We ran PBEsol on MgScSi2 (space group P4/mmm) and found that its elastic Debye temperature θD is 465.9 K.
When monoclinic HfPtS8Sn2 (space group No. 12) is calculated with BEEF-vdW, the elastic Debye temperature θD is 258.4 K.
We ran r²SCAN on orthorhombic magnesium chromate(VI) (space group No. 63) and found that its elastic Debye temperature θD is 555.8 K.
We ran PBEsol on orthorhombic Al3CaCuGe2La2 (space group No. 38) and found that its elastic Debye temperature θD is 343.2 K.
We ran LDA on rhombohedral SeTe3Zn4 (space group No. 160) and found that its elastic Debye temperature θD is 243.0 K.
We ran LDA on tetragonal CHfNZr (space group No. 123) and found that its elastic Debye temperature θD is 636.0 K.
When Ge3Si2C (space group I-4m2) is calculated with LDA, the elastic Debye temperature θD is 482.9 K.
When monoclinic PtTa5 (space group No. 12) is calculated with HSE06, the elastic Debye temperature θD is 287.9 K.
We ran PBEsol on orthorhombic MoN4Nb2Ti (space group No. 25) and found that its elastic Debye temperature θD is 780.6 K.
When ZnAl2SnN4 (space group I-4) is calculated with PBEsol, the elastic Debye temperature θD is 612.4 K.
We ran PBEsol on HfNb2Mo (space group P4/mmm) and found that its elastic Debye temperature θD is 282.9 K.
We ran PET-OMAD-S (machine-learned potential) on orthorhombic AsIn5PSb3 (space group No. 44) and found that its elastic Debye temperature θD is 204.4 K.
We ran PBEsol on InGaSe2 (space group Pmn21) and found that its elastic Debye temperature θD is 221.6 K.
When orthorhombic Hg3STe3Zn (space group No. 38) is calculated with PET-OMat-S (machine-learned potential), the elastic Debye temperature θD is 149.3 K.
We ran PBEsol on orthorhombic C5TiW4 (space group No. 38) and found that its elastic Debye temperature θD is 621.8 K.
When tetragonal BaGaInTe4 (space group No. 111) is calculated with PBEsol, the elastic Debye temperature θD is 153.6 K.
We ran HSE06 on tetragonal Ca2PdPt (space group No. 123) and found that its elastic Debye temperature θD is 226.7 K.
We ran HISS on trigonal Cd2HgTe4Zn (space group No. 156) and found that its elastic Debye temperature θD is 174.9 K.
When MnBiSbO6 (space group P312) is calculated with PBEsol (remark: doubtful), the elastic Debye temperature θD is 443.9 K.
We ran PBEsol on rhombohedral PtSrZn2 (space group No. 166) and found that its elastic Debye temperature θD is 201.7 K.
When rhombohedral KSbTe2 (space group No. 160) is calculated with PBEsol, the elastic Debye temperature θD is 177.5 K.
We ran PBEsol on InGaBP3 (space group P3m1) and found that its elastic Debye temperature θD is 409.4 K.
When PbMg2CdZn2Se6 (space group Cm) is calculated with PBEsol, the elastic Debye temperature θD is 185.6 K and the directionally averaged hole effective mass (harmonic mean) is 1.158 mₑ.
When monoclinic Au2Bi2CsRb3 (space group No. 6) is calculated with PBEsol, the elastic Debye temperature θD is 90.26 K.
We ran PBEsol+D3 on Sr2CaSbCl3 (space group P4/mmm) and found that its elastic Debye temperature θD is 256.3 K.
We ran HSE06 on orthorhombic AsSb2Sc4Te (space group No. 65) and found that its elastic Debye temperature θD is 338.9 K.
We ran PBEsol on Cu2ZnSnS2Te2 (space group Fmm2) and found that its elastic Debye temperature θD is 242.9 K.
When tetragonal NaP2RbZn2 (space group No. 99) is calculated with PBEsol, the elastic Debye temperature θD is 251.1 K.
We ran PBEsol on monoclinic Cu2Na2SnTe4 (space group No. 12) and found that its elastic Debye temperature θD is 170.2 K.
When trigonal Ge2Si3Sn (space group No. 156) is calculated with PBEsol, the elastic Debye temperature θD is 369.1 K.
When rhombohedral Cs2N2Te (space group No. 166) is calculated with LDA, the elastic Debye temperature θD is 130.2 K.
We ran PET-MAD-S 1.6+D3(BJ) (machine-learned potential) on triclinic H4LiNa3Se4 (space group No. 1) (remark: doubtful) and found that its elastic Debye temperature θD is 141.2 K.